formula; space group; functional; formation energy [eV/atom]
Pd4Cu3Sn2; C2/m; GGA-PBEsol; -0.35
Sr2CaPt7Al2; R-3m; r2SCAN meta-GGA; -1.05